cubic double perovskite Sr2MnWO6 (Fm-3m): calculated and measured properties

Density: calculated: r²SCAN+U 6.48 g/cm³; r2SCAN 6.494 g/cm³; HSE06 6.511 g/cm³ | measured: 6.59 g/cm³ (cubic, (NH4)3FeF6 type, calculated from lattice constant)
Néel temperature: calculated: r²SCAN+U 14 K | measured: 10 K (cubic, (NH4)3FeF6 type)
Lattice constant a: calculated: r2SCAN 8.05 Å; HSE06 8.043 Å | measured: 8.01 Å (cubic, (NH4)3FeF6 type)